formula & system & functional & remark & result \\
\hline
bare W(110) & tetrakis(dimethylamido)hafnium adsorbed on a full inhibitor layer of (3-aminopropyl)triethoxysilane (bound by APTES → SiC7H18NO2* + C2H5O*; 1.3 per nm²), less one molecule per cell,, 1.48 nm² cell & rev-vdW-DF2//r²SCAN+rVV10 & not checked against measurements; the inhibitors move aside, over an unknown barrier & molecular adsorption energy (negative if bound) -2.02 eV \\
amorphous HfO2 with 6.7 OH per nm² & reaction O-H* + Hf(NO3)4 → O-Hf(NO3)3* + HNO3 at a full inhibitor layer of acetic acid (bound by AcOH + OH* → C2H3O2* + H2O; 6.7 per nm²), less one molecule per cell,, 1.19 nm² cell, gas at 10 Pa & transition-state theory on ωB97M-V//r²SCAN+rVV10 & not checked against measurements; a surface atom is drawn up, over an unknown barrier; from a constrained structure, not a true saddle; one patch of a glass that a learned potential made; with estimated vibrations & log10 of the net rate per site in s⁻¹, ignoring competing reactions (150 °C) -0.9; log10 of the net rate per site in s⁻¹, ignoring competing reactions (250 °C) 0.7; log10 of the net rate per site in s⁻¹, ignoring competing reactions (350 °C) 0.1 \\
Co native oxide surface model: wurtzite CoO(0001), 5.7 OH/nm², all bridging & bis(ethylcyclopentadienyl)ruthenium adsorbed on a full inhibitor layer of (dimethylamino)trimethylsilane (bound by SiMe3(NMe2) + H* → SiC3H9* + C2H7N; 2.8 per nm²), 1.40 nm² cell & HSE06-D3(BJ)//r²SCAN+rVV10 & not checked against measurements & molecular adsorption energy (negative if bound) -0.65 eV \\
clean (0001) facet of Ru & bis(hexafluoroacetylacetonato)copper adsorbed on a full inhibitor layer of (dimethylamino)trimethylsilane (bound by SiMe3(NMe2) → SiC5H14N* + ½ H2; 1.9 per nm²), less one molecule per cell,, 1.57 nm² cell, gas at 10 Pa & transition-state theory on optB88-vdW//r²SCAN+rVV10 & not checked against measurements; with estimated vibrations & log10 of the equilibrium fractional coverage by the intact molecule, ignoring reactions (250 °C) 0.0 \\
amorphous Al2O3 with 7.2 × 10¹⁴ F atoms/cm² & (1-ethyl-1,4-cyclohexadiene)(ethylbenzene)ruthenium adsorbed, 1.11 nm² cell & rev-vdW-DF2//r²SCAN+rVV10 & not checked against measurements; one patch of a glass that a learned potential made; the slab has a lower form & molecular adsorption energy (negative if bound) -1.30 eV \\
clean (111) facet of Cu & (ethylcyclopentadienyl)(pyrrolyl)ruthenium adsorbed on a full inhibitor layer of butanethiol (bound by BuSH → C4H9S* + ½ H2; 6.1 per nm²), 1.48 nm² cell & r²SCAN+rVV10 & not checked against measurements & molecular adsorption energy (negative if bound) -0.39 eV \\
clean (0001) facet of Co & reaction Hf(OiPr)4 → Hf(OiPr)3* + OiPr* (Hf(OiPr)4 = tetraisopropoxohafnium), 1.47 nm² cell & rev-vdW-DF2//r²SCAN+rVV10 & r2SCAN+rVV10 missed its lab check on barriers & activation barrier (from the adsorbed state) 0.48 eV; transition-state energy (relative to the separated reactants) -1.47 eV \\
bare TiN(100) & reaction [CH3O]* + Mo(CO)6 → [CH3O]Mo(CO)5* + CO at a full inhibitor layer of trimethoxy(phenyl)silane (bound by SiPh(OMe)3 → SiC8H11O2* + CH3O*; 1.1 per nm²), 1.78 nm² cell, gas at 10 Pa & transition-state theory on r²SCAN+rVV10 & not checked against measurements; an unconfirmed saddle; the separated products may be too high; with estimated vibrations & log10 of the net rate per site in s⁻¹, ignoring competing reactions (150 °C) -7.7; log10 of the net rate per site in s⁻¹, ignoring competing reactions (250 °C) -6.6; log10 of the net rate per site in s⁻¹, ignoring competing reactions (350 °C) -5.8 \\
clean distorted cubic-phase TaN(100) & reaction Hf(OiPr)4 → C12H27HfO4* + H* (by C-H scission, on the surface's metal atoms; Hf(OiPr)4 = tetraisopropoxohafnium), 1.54 nm² cell, gas at 10 Pa & transition-state theory on optB88-vdW//r²SCAN+rVV10 & r2SCAN+rVV10 missed its lab check on sticking probabilities; a structure isn't fully relaxed; its electronic state is in doubt; the ideal slab's distortion is peculiar to this cell & Arrhenius activation energy of the reaction from the adsorbed state (250 °C) 1.07 eV; log10 of the rate constant of the reaction from the adsorbed state in s⁻¹ (250 °C) 2.2; log10 of the reverse rate constant in s⁻¹ (250 °C) -3.4; log10 of the reaction probability per collision (250 °C) 0.0 \\
hydroxylated α-cristobalite SiO2(101) (4.9 single silanols/nm²) & reaction O-H* + Hf(MeCp)2Me(OMe) → O-Hf(MeCp)2(OMe)* + CH4 (Hf(MeCp)2Me(OMe) = methoxo(methyl)bis(methylcyclopentadienyl)hafnium), 1.63 nm² cell & r²SCAN+rVV10 & - & Bader charge of the reacting O atom at the transition state -1.50 e; Bader charge of the reacting H atom at the transition state 0.53 e; Bader charge of the reacting Hf atom at the transition state 2.31 e; Bader charge of the reacting C atom at the transition state -0.48 e \\
bare C54-phase TiSi2(001) & reaction C4H10O3P* + H2 → BuPO3H2 + H* at a full inhibitor layer of butylphosphonic acid (bound by BuPO3H2 → PC4H10O3* + H*; 3.8 per nm²), 1.57 nm² cell & r²SCAN+rVV10 & the slab has a lower form & H-O distance at the transition state (a bond that the reaction forms) 1.25 Å; H-H distance at the transition state (a bond that the reaction breaks) 0.96 Å; O-Ti distance at the transition state (a bond that the reaction breaks, shorter of two) 1.91 Å; O-Ti distance at the transition state (a bond that the reaction breaks, longer of two) 3.71 Å; lower bound on the transition state's imaginary frequency 646 cm-1; zero-point correction to the transition-state energy (relative to the separated reactants) 0.09 eV \\
Si(100)-(2×1), with one OH and one H on each dimer, and every OH on the same side of the row & tricarbonyl(trimethylenemethane)ruthenium adsorbed on a full inhibitor layer of (dimethylamino)trimethylsilane (bound by SiMe3(NMe2) + H* → SiC3H9* + C2H7N; 3.4 per nm²), less one molecule per cell,, 1.18 nm² cell, gas at 10 Pa & transition-state theory on rev-vdW-DF2//r²SCAN+rVV10 & not checked against measurements; with estimated vibrations & log10 of the equilibrium fractional coverage by the intact molecule, ignoring reactions (250 °C) -7.8 \\
amorphous-like RuO2 layer on Ru(0001) with 3.8 surface OH per nm² (modelling Ru's native oxide) & reaction Ru(chd)(CO)3 → Ru(chd)(CO)2* + CO (Ru(chd)(CO)3 = tricarbonyl(1,3-cyclohexadiene)ruthenium), 1.57 nm² cell & RPBE//r²SCAN+rVV10 & not checked against measurements; its electronic state is in doubt; one patch of a glass that a learned potential made; other bonds change too & reaction energy (from the separated reactants to the adsorbed products) 1.40 eV; reaction energy (from the separated reactants to the separated products) 1.37 eV; desorption energy of the gaseous product -0.03 eV \\